Computed values

CoNbO4 (C2/m) was studied in HSE06, where its electronic part of the relative permittivity (εel) equals 5.16, its refractive index equals 2.27, its birefringence magnitude equals 0.118, its sub-bandgap reflectance equals 0.151 and its αe equals 9.78 Å³ per formula unit.

monoclinic YSbO4 (P21/c) was studied in r²SCAN, where its electronic part of the relative permittivity (εel) equals 4.02, its ionic contribution to the dielectric constant equals 10.6, its refractive index equals 2.00, its birefringence magnitude equals 0.053, its sub-bandgap reflectance equals 0.112 and its αe equals 8.97 Å³ per formula unit.

Within r²SCAN, monoclinic BiLuO4 (P21/c) is found to have an electronic part of the relative permittivity (εel) of 5.64, an ionic contribution to the dielectric constant of 20.2, a refractive index of 2.37, a birefringence magnitude of 0.112, a sub-bandgap reflectance of 0.166 and an αe of 11.4 Å³ per formula unit.

rhombohedral Sr3NaSbO6 (R-3c) was studied in r²SCAN, where its electronic part of the relative permittivity (εel) equals 3.38, its ionic contribution to the dielectric constant equals 8.50, its refractive index equals 1.84, its birefringence magnitude equals 0.030, its sub-bandgap reflectance equals 0.087 and its αe equals 16.9 Å³ per formula unit.

hexagonal Eu4OBr6 (P63mc) was studied in HSE06, where its electronic part of the relative permittivity (εel) equals 3.75, its refractive index equals 1.94, its birefringence magnitude equals 0.019, its sub-bandgap reflectance equals 0.102 and its αe equals 34.8 Å³ per formula unit.

Within r²SCAN, CaTa2O6 (C2/m) is found to have an electronic part of the relative permittivity (εel) of 3.71, an ionic contribution to the dielectric constant of 9.07, a refractive index of 1.93, a birefringence magnitude of 0.178, a sub-bandgap reflectance of 0.100 and an αe of 14.0 Å³ per formula unit.

monoclinic tristrontium tungstate (Sr3WO6) (C2/m) was studied in HSE06, where its electronic part of the relative permittivity (εel) equals 3.73, its refractive index equals 1.93, its birefringence magnitude equals 0.012, its sub-bandgap reflectance equals 0.101 and its αe equals 16.9 Å³ per formula unit.

trigonal zinc perrhenate (ZnRe2O8) (P-3m1) was studied in r2SCAN and r2SCAN+rVV10 (remark: has imaginary modes), where its electronic part of the relative permittivity (εel) equals 3.04, its refractive index equals 1.74, its birefringence magnitude equals 0.059, its sub-bandgap reflectance equals 0.074, its αe equals 16.4 Å³ per formula unit and its highest polar LO phonon frequency equals 1043 cm-1.

orthorhombic SnRhAgS4 (Imma) was studied in HSE06, where its electronic part of the relative permittivity (εel) equals 8.54, its refractive index equals 2.92, its birefringence magnitude equals 0.123, its sub-bandgap reflectance equals 0.240 and its αe equals 24.3 Å³ per formula unit.

Within r²SCAN, tetragonal SnGa2MgN4 (I-42m) is found to have an electronic part of the relative permittivity (εel) of 5.73, an ionic contribution to the dielectric constant of 4.36, a refractive index of 2.39, a birefringence magnitude of 0.037, a sub-bandgap reflectance of 0.169 and an αe of 14.7 Å³ per formula unit.

tetragonal MoZrO4 (I41/amd) was studied in r2SCAN+U and HSE06 (remark: has imaginary modes), where its electronic part of the relative permittivity (εel) equals 5.80, its refractive index equals 2.41, its birefringence magnitude equals 0.026, its sub-bandgap reflectance equals 0.171, its αe equals 9.28 Å³ per formula unit and its highest polar LO phonon frequency equals 664 cm-1.

Within HSE06, tetragonal MgAg2SiS4 (I-42m) is found to have an electronic part of the relative permittivity (εel) of 4.98, a refractive index of 2.23, a birefringence magnitude of 0.122, a sub-bandgap reflectance of 0.145 and an αe of 23.6 Å³ per formula unit.

monoclinic Bi2Ba2O2Te3 (C2/m) was studied in r2SCAN and r2SCAN+rVV10, where its electronic part of the relative permittivity (εel) equals 10.4, its ionic contribution to the dielectric constant equals 26.4, its refractive index equals 3.23, its birefringence magnitude equals 1.426, its sub-bandgap reflectance equals 0.278 and its αe equals 48.9 Å³ per formula unit.

tetragonal NbCrMnO6 (P42nm) was studied in r2SCAN+U and HSE06, where its electronic part of the relative permittivity (εel) equals 6.44, its ionic contribution to the dielectric constant equals 18.0, its refractive index equals 2.54, its birefringence magnitude equals 0.186, its sub-bandgap reflectance equals 0.189 and its αe equals 14.3 Å³ per formula unit.

trigonal V2Mg4O9 (P-3c1) was studied in r²SCAN, where its electronic part of the relative permittivity (εel) equals 4.56, its ionic contribution to the dielectric constant equals 11.8, its refractive index equals 2.14, its birefringence magnitude equals 0.018, its sub-bandgap reflectance equals 0.131 and its αe equals 19.3 Å³ per formula unit.

rhombohedral BiScB2O6 (R-3) was studied in HSE06, where its electronic part of the relative permittivity (εel) equals 3.91, its refractive index equals 1.98, its birefringence magnitude equals 0.104, its sub-bandgap reflectance equals 0.108 and its αe equals 13.4 Å³ per formula unit.

GdCu2O4 (C2/c) was studied in r2SCAN and HSE06, where its electronic part of the relative permittivity (εel) equals 5.89, its ionic contribution to the dielectric constant equals 6.61, its refractive index equals 2.43, its birefringence magnitude equals 0.546, its sub-bandgap reflectance equals 0.173 and its αe equals 11.5 Å³ per formula unit.

trigonal Al2ScLa3O9 (P-3m1) was studied in HSE06, where its electronic part of the relative permittivity (εel) equals 4.40, its refractive index equals 2.10, its birefringence magnitude equals 0.004, its sub-bandgap reflectance equals 0.126 and its αe equals 22.1 Å³ per formula unit.

rhombohedral BiAg3Te3 (R-3) was studied in r2SCAN and r2SCAN+rVV10, where its electronic part of the relative permittivity (εel) equals 20.1, its ionic contribution to the dielectric constant equals 46.1, its refractive index equals 4.48, its birefringence magnitude equals 0.233, its sub-bandgap reflectance equals 0.403 and its αe equals 40.2 Å³ per formula unit.

orthorhombic Be2Na2Si3O9 (Pnma) was studied in r²SCAN, where its electronic part of the relative permittivity (εel) equals 2.37, its ionic contribution to the dielectric constant equals 4.33, its refractive index equals 1.54, its birefringence magnitude equals 0.013, its sub-bandgap reflectance equals 0.045 and its αe equals 14.1 Å³ per formula unit.

Within r2SCAN and HSE06, hexagonal AlMnNd3S7 (P63) is found to have an electronic part of the relative permittivity (εel) of 6.28, an ionic contribution to the dielectric constant of 10.1, a refractive index of 2.51, a birefringence magnitude of 0.015, a sub-bandgap reflectance of 0.185 and an αe of 40.6 Å³ per formula unit.

Within r2SCAN and r2SCAN+rVV10, monoclinic Ca4Mg[B4O6(OH)6](CO3)2 (C2/m) (remark: has imaginary modes) is found to have an electronic part of the relative permittivity (εel) of 2.74, a refractive index of 1.65, a birefringence magnitude of 0.072, a sub-bandgap reflectance of 0.061, an αe of 28.1 Å³ per formula unit and a highest polar LO phonon frequency of 3860 cm-1.

monoclinic Nb13LiO33 (C2/m) was studied in r²SCAN (remark: has imaginary modes), where its electronic part of the relative permittivity (εel) equals 4.88, its refractive index equals 2.21, its birefringence magnitude equals 0.132, its sub-bandgap reflectance equals 0.142, its αe equals 89.1 Å³ per formula unit and its highest polar LO phonon frequency equals 1011 cm-1.

rhombohedral AlGaF6 (R-3) was studied in r²SCAN, where its electronic part of the relative permittivity (εel) equals 2.07, its ionic contribution to the dielectric constant equals 3.30, its refractive index equals 1.44, its birefringence magnitude equals 0.004, its sub-bandgap reflectance equals 0.032 and its αe equals 5.57 Å³ per formula unit.